Calculated properties

At the rev-vdW-DF2 level, CH3NCH on Co(0001) shows a shortest bond from adsorbate C to surface Co of 1.88 Å, a shortest bond from adsorbate N to surface Co of 1.95 Å, a C-H bond length within the adsorbate of 1.10 Å and a longest C-N bond length within the adsorbate of 1.47 Å.